{"formula": "In2Ga3NSb4", "sg": "R3m, rhombohedral", "xc": "MACE-MPA-0 (machine-learned potential)", "formation energy per atom [eV/atom]": 0.1}
{"formula": "YRh2B2C", "sg": "I4/mmm", "xc": "TM", "atomic volume [Å^3/atom]": 12}